Computed values

CrTeSe$_{4}$ [#10], at 600 K by r2SCAN+rVV10 => median MFP of heat-carrying phonons 23 nm, median heat-carrier speed 2.2 km/s, median lifetime of the phonons responsible for heat conduction 9.9 ps